DFT results

formula; space group; theory; hole density of states mass [m_e]; effective density of valence states at 300 K [per cm³]; distance to the next valence band [eV]
GeSbCl; P2/m; r²SCAN+rVV10; 0.65; 1.3e+19; 0.08
C18H26Mo4N6O14; P-1; r²SCAN+rVV10; 11; 9.4e+20; 0.12